Computed values

At the RPBE//rev-vdW-DF2 level, the reaction Ni(CH2CHCH2)* → Ni* + CH2CHCH2* on Ni-terminated δ-Ni2Si(100) (axes b < a < c) (remark: this method puts whole depositions too far uphill) shows a reaction energy relative to isolated adsorbed species, without coadsorbate interactions of -0.12 eV. According to r2SCAN+rVV10, wurtzite Al0.75Sc0.25N with Zn on 8.33% of the cation sites and O on 8.33% of the anion sites (stress-free, one quasi-random Al32Sc12Zn4N44O4 cell) has an effective CN of N of 3.8, a mean bond length of nitrogen atoms of 1.930 Å, an effective CN of O of 3.4 and a mean bond length of oxygen atoms of 1.964 Å. According to r2SCAN+rVV10//rev-vdW-DF2, Rh(cyclo[CCHCHCHCH])(cod) adsorbed on Rh(211) (cod: 1,5-cyclooctadiene) (remark: the same calculation in rev-vdW-DF2 missed its lab check; the slab's lower magnetic state isn't used) has a formation energy w.r.t. Rh(s) + CH4(g) + H2(g) of 11.31 eV. According to RPBE, the Σ85 (11 7 0)[001] symmetric tilt grain boundary in bcc Mo (remark: not checked against measurements) has a work of separation, W_sep of 3.91 J/m^2. At the B2GP-PLYP-D3(BJ)//ωB97X-D3(BJ) level, the gas-phase reaction e + TiF(NH2) → Ti(NH2) + F⁺ + 2e (remark: not checked against measurements) shows a thermochemical threshold at 0 K of 23.89 eV. At the rev-vdW-DF2 level, the step Al(CH3)* + H* ⟶ CH4* + Al* on the mixed Al/Sc-terminated Al3Sc(111) slab (remark: this method missed its lab check) shows a barrier height from the separately adsorbed reactants of 2.08 eV. At the rev-vdW-DF2 level, NH2 on Ir(111) with one fcc-hollow O per four surface Ir atoms in a (2×2) arrangement (coverage 0.98 per nm², intact) (remark: not checked against measurements) shows an Ead (negative values indicate attraction to the surface) of -2.82 eV. At the HSE06+rVV10 on r2SCAN+rVV10 geometries level, lone yttrium atom on a free-standing one-layer 1H-MoSe2 membrane with one vacant Se column (two Se atoms missing) (where it lands, in a periodic sheet of 79 atoms) shows a top filled electronic level, measured from the vacuum level on the side where the atom sits of -4.88 eV and an E_LUMO vs. vacuum level on the side with the atom of -3.82 eV.